Computed values

Ra3AsAt3 in Pmmm, #47 / HSE06 hybrid DFT / theoretical E_g 1.68 eV
rubidium carbonate (Rb2CO3) in Pnma, #62 / r2SCAN+rVV10 / theoretical E_g 4.50 eV
scheelite-type barium tungstate in I4_1/a, #88 / DD-r2SCANH with spin-orbit coupling / theoretical E_g 7.87 eV
technetium tetrachloride (TcCl4) in Cmce, #64 / r2SCAN+rVV10 / theoretical E_g 0.67 eV
lithium strontium tin selenide (Li2SrSnSe4) in I-42m, #121 / an optimally tuned hybrid with spin-orbit coupling / theoretical E_g 3.30 eV
α-lithium aluminum hydride / r2SCAN meta-GGA / theoretical E_g 5.14 eV
silver zinc indium telluride (AgZn2InTe4) in I-4, #82 / HSE06 hybrid DFT / theoretical E_g 1.34 eV
MgAlPSe in Pmn21 / r2SCANh / theoretical E_g 3.12 eV
ErCuSn in F-43m / DFT (PBE) (remark: 4f levels left out) / theoretical E_g 0.00 eV
cesium barium germanide (Cs2BaGe4) in P-4m2, #115 / HSE06 hybrid DFT / theoretical E_g 0.00 eV
cesium manganese hydride (Cs3MnH5) in I4/mcm, #140 / r2SCAN meta-GGA / theoretical E_g 2.55 eV
CaSb2O4 in P4/mmm, #123 / HSE06 hybrid DFT / theoretical E_g 2.18 eV
lithium magnesium aluminum oxide (LiMg2AlO4) in Cmmm, #65 / HSE06 hybrid DFT / theoretical E_g 7.32 eV
TlTaKrCl6 in F-43m, #216 / HSE06 hybrid DFT / theoretical E_g 3.91 eV
calcium orthogermanate (Ca2GeO4) in Cmce, #64 / HSE06 hybrid DFT / theoretical E_g 5.20 eV
AgNS2O4F2 in C2, #5 / HSE06 hybrid DFT / theoretical E_g 5.39 eV